Compound  Space group  Case  Functional  Remark  Result
SnTi<sub>3</sub>O<sub>8</sub>  P3m1  -  GGA-PBEsol  -  mass density 2.130 g/cc; mean distance to the closest neighbouring atom 1.808 angstrom; cell parameter a 5.992 angstrom; unit cell dimension c 9.785 angstrom; mean Ti-site bond distance (CN = 4) 1.806 angstrom
MoTe<sub>2</sub>  -  2D sheet, both in-plane lattice constants changed by +1%  MACE-MPA-0 (machine-learned potential)  -  elastic strain energy 2.896 meV per atom; mean in-plane stress (σ<sub>xx</sub> + σ<sub>yy</sub>)/2 (negative in compression) 1.263 N/m
LaIr<sub>3</sub>GeSi  P6<sub>3</sub>/mmc  -  GGA-PBEsol  -  mean atomic volume 17.0 A^3/atom
NaFeMnO4  Imma  -  PET-OMat-S (machine-learned potential)  not the ground state  bulk modulus K 120 GPa
ReWMo<sub>2</sub>S<sub>8</sub>  P-6m2  -  GFN1-xTB (tight binding)  doubtful: it relaxed to a cell whose proportions differ from the given one's by over 8%  lowest ω<sub>opt</sub>(Γ) (< 0 if imaginary) 11.79 cm⁻¹
Mn<sub>2</sub>AsPS<sub>6</sub>  -  2D sheet  GGA-PBEsol  -  net spin moment 0.40 μ_B/atom
W<sub>2</sub>MoSi<sub>6</sub>  C222  ε<sub>biax</sub> = +2.4% in the (100) plane  GGA-PBE  -  elastic strain energy 22.61 meV per atom; mean in-plane stress σ<sub>∥</sub> (positive = tensile) 10.63 GPa
ordered Ge<sub>0.75</sub>Si<sub>0.25</sub>  R3m  ε<sub>biax</sub> = -2.25% in the (0001) plane  LDA  -  elastic strain energy 13.86 meV per atom; mean in-plane stress σ<sub>∥</sub> (positive = tensile) -4.691 GPa
GePbO<sub>2</sub>  P4mm  -  GGA-PBE  -  electron band mass 0.29 m_e
TiSi<sub>3</sub>C<sub>4</sub>  P3m1  -  RPBE+SOC  -  hole effective mass (harmonic mean over directions) 0.720 m_e
HfMoS<sub>3</sub>Te  P3m1  ε<sub>biax</sub> = -1% in the (0001) plane  rev-vdW-DF2  -  ε<sub>zz</sub> (z normal to the (0001) plane) 0.267 %
MgCl<sub>2</sub>  -  2D sheet  rSCAN  -  CBM depth below vacuum 1.69 eV
CoNiSi  F-43m  on the lattice of PtNiSi  r²SCAN  -  net spin moment 0.74 μ_B/atom
TaNbMoP<sub>3</sub>  P3m1  ε<sub>biax</sub> = +1% in the (0001) plane  GGA-PBEsol  -  ε<sub>zz</sub> (z normal to the (0001) plane) -0.762 %
Ta2O5  Pmmn  -0.75% biaxial strain in the (100) plane  SevenNet-0+D3(BJ) (machine-learned potential)  doubtful  elastic strain energy 2.434 meV per atom; mean in-plane stress σ<sub>∥</sub> (positive = tensile) -3.769 GPa
ordered Cd<sub>0.875</sub>Zn<sub>0.125</sub>S  P3m1  (11-20) biaxial strain, ε<sub>∥</sub> = +1.6%, ε<sub>⊥</sub> = 0  GGA-PBEsol  -  computed direct band gap 0.995 eV